DFT results

- intermetallic ScPdSn (space group F-43m, No. 216), neutral V_Sn, under tin-rich conditions: DFT-r2SCAN E_form 2.75 eV